Q: What does DFT (r2SCAN) give for CaNi3GeO8 in R-3m?
A: The cell volume per atom is 12 Å³ per atom.

Q: What does hybrid DFT (HSE06) give for B13O6S9 in #150?
A: The calculated band gap is 4.0 eV.

Task: estimate the DFT (r2SCAN) result for the (331) surface of PrCd3 in #225.
Answer: surface energy γ 0.9 J m-2

Task: estimate the r2SCAN+rVV10 result for LaNdMn2As2Te2 in P3m1.
Answer: formation energy per atom -1.1 eV per atom

Task: estimate the DFT (r2SCAN) result for CaPtO2 in #127.
Answer: cell volume per atom 14 Å³ per atom

Task: estimate the r2SCAN+rVV10 result for Ir2AsP3 in #4.
Answer: ρ 9.72 g/cc and cohesive energy of the solid 5.54 eV per atom

Q: What does r2SCAN+U give for ZnNi2ZrO5 in #51?
A: The formation energy per atom is -2.1 eV per atom.

Task: estimate the r2SCAN+rVV10 result for CoGeNS2 in #31.
Answer: net magnetization 0.0 μB per atom

Task: estimate the r2SCAN+rVV10 result for SrCuAsF7 in #7.
Answer: cell volume per atom 13 Å³ per atom

Q: What does r2SCAN+rVV10 give for CsCuGaAt5 in #143?
A: The net magnetization is 0.0 μB per atom.

Task: estimate the r2SCAN+rVV10 result for RhZn3Sb3 in #6 (NSP calculation).
Answer: cell volume per atom 21 Å³ per atom

Task: estimate the r2SCAN+U+rVV10 result for CuCoO3 in #2.
Answer: cell volume per atom 9 Å³ per atom

Task: estimate the DFT (r2SCAN) result for Pt2MnAl in #139.
Answer: cell volume per atom 15 Å³ per atom

Task: estimate the DFT (r2SCAN) result for Mn2FeBe in #44.
Answer: rigidity modulus 67 GPa and modulus of elasticity 164 GPa

Task: estimate the r2SCAN+U+V (U and V by linear response) result for Mn5Fe2S8 in #8 (element: Fe).
Answer: maximum local magnetic moment (r2SCAN+U+V) 4.39 Bohr magnetons

Task: estimate the DFT (r2SCAN) result for Ba2GeO3 in #198.
Answer: ρ 4.94 g/cc, decomposition energy (negative if stable) 94 meV atom⁻¹ and cohesive energy of the solid 5.18 eV per atom